First-principles data

With LDA, we obtain for ordered Mo0.5W0.5O3 (#99) (m/n superlattice, m = 1, n = 1) an atomic volume of 14 Å^3/atom.
Calculations on TiRuRhCo (#47) with SevenNet-0 (machine-learned potential) yield a Voigt–Reuss–Hill shear modulus of 41.77 GPa, an isotropic Young's modulus in the Voigt–Reuss–Hill (VRH) scheme of 117.6 GPa, a largest normal-mode wavenumber at the simulation cell's Brillouin-zone center of 222.6 cm^-1, a ν_VRH of 0.407, a speed of sound (longitudinal, polycrystalline) of 5.288 km s⁻¹ and a transverse acoustic velocity vT in polycrystalline form of 2.090 km s⁻¹.
Calculations on BaSrCl4 (Pmmn) (2 + 2 superlattice) with PBE yield a Voigt–Reuss–Hill shear modulus of 12.08 GPa, an isotropic Young's modulus in the Voigt–Reuss–Hill (VRH) scheme of 32.18 GPa, a ν_VRH of 0.332, a speed of sound (longitudinal, polycrystalline) of 3.845 km s⁻¹, a transverse acoustic velocity vT in polycrystalline form of 1.928 km s⁻¹ and a Debye temperature from elastic constants of 204.4 K.
With PET-OMat-S (machine-learned potential), we obtain for TaWN (#166) (m/n superlattice, m = 2, n = 2) an atomic volume of 13 Å^3/atom.